single Pb atom on S-deficient freestanding monolayer 1H-WS2, one S atom removed from the top surface, as-landed position, atom supplied from below / r²SCAN+rVV10 / net Bader charge of Pb: 0.68 e / site-projected moment of Pb (Hirshfeld scheme): 0.73 μB / net spin moment: 0 μB / r_min(Pb–S): 2.75 Å